hexagonal titanium(II) sulfide(10-10) slab (P6₃/mmc, hexagonal), film thickness 8.3 Å | PBE | D(E) averaged from about 0.2 eV below to about 0.2 eV above E_F 1.128 states/eV per atom
hexagonal TaNbC₂(11-20) slab (P-6m2, hexagonal), film thickness 9.3 Å | PW91 | D(E) averaged from about 0.2 eV below to about 0.2 eV above E_F 0.659 states/eV per atom